Simulation summary

Formula  System  Functional  Remark  Result
CuAu-ordered Ga₀.₅Al₀.₅As  Bᵢ, an ordered alloy  r2SCAN meta-GGA  -  shortest B–Ga bond length, q = +1 1.97 angstrom; shortest B–As bond length, q = -1 1.95 angstrom
the gas-phase dissociative electron attachment e⁻ + NbF2Cl2 → NbF2Cl + Cl⁻  -  r²SCAN-D4//ωB97X-D3(BJ)  not checked against measurements  0 K thermochemical threshold energy 0.66 eV